Crystal  Symmetry  Functional  Remark  Energy of mixing from TiNb2Ru3 and TiNb2Ni3 in the P4/mmm structure [meV/atom]
Ti2Nb4NiRu5  I4/mmm  PET-OMat-S (machine-learned potential)  doubtful: the cell and its end members may not have kept one structure  -9.713